Simulation summary

Q: What does r2SCAN give for Ni3Cu3Sn2 in Pmmm?
A: The D(E) averaged from about 0.2 eV below to about 0.2 eV above EF is 0.514 states/eV per atom, the Hill-averaged shear modulus GH is 46.71 GPa, the polycrystalline Young's modulus (Hill) is 127.6 GPa, the Hill-averaged Poisson ratio is 0.365, the aggregate compressional wave velocity VP is 4.811 km/s and the S-wave velocity of the polycrystalline material is 2.216 km/s.

Task: estimate the WC result for RuSi2Zr6 in P-62m (at the lattice parameters of Zr6RuGa2).
Answer: D(E) averaged from about 0.2 eV below to about 0.2 eV above EF 1.031 states/eV per atom

Task: estimate the vdW-DF3-opt2 result for eta-AuSn4 in Ccce (+3.6% shear strain between [001] and [100]).
Answer: D(E) averaged from about 0.2 eV below to about 0.2 eV above EF 0.453 states/eV per atom

Q: What does rMS-RPBEl give for AlPd2Pt in P4/mmm (at the lattice parameters of PtPd2In)?
A: The D(E) averaged from about 0.2 eV below to about 0.2 eV above EF is 0.832 states/eV per atom and the average vF is 3.421 10⁵ m/s.

Q: What does vdW-DF give for Mo3S2Se2 in C2/m?
A: The D(E) averaged from about 0.2 eV below to about 0.2 eV above EF is 0.737 states/eV per atom.

Q: What does r2SCAN give for O6PbTeZn in P312?
A: The D(E) averaged from about 0.2 eV below to about 0.2 eV above EF is 0.227 states/eV per atom.

Task: estimate the HSE06 result for CuIn5 in P4/mmm (under biaxial strain of -4.5% in the (100) plane).
Answer: D(E) averaged from about 0.2 eV below to about 0.2 eV above EF 0.381 states/eV per atom and ⟨σ∥⟩ (tension positive) -2.336 GPa

Task: estimate the PBEsol result for Ga2Al2N3Sb in R3m.
Answer: D(E) averaged from about 0.2 eV below to about 0.2 eV above EF 0.117 states/eV per atom